formula; symmetry; method; N(E) within ~0.2 eV of E_F [states/eV per atom]; spin polarization around the Fermi energy [%]; largest atomic spin magnetic moment [μ_B]
MnGaAl3; Imma; DFT (PBEsol); 0.430; -2.53; 0.651